First-principles data

We ran ωB97X-D3(BJ) on the gas-phase oxidative addition Rh(MeC(NMe)2)(CO) + CH₃CH₂I → Rh(MeC(NMe)2)(C₂H₅)I(CO) (Me-amd: N,N'-dimethylacetamidinate) and found that its Hirshfeld charge of the rhodium atom in the product is 0.39 e.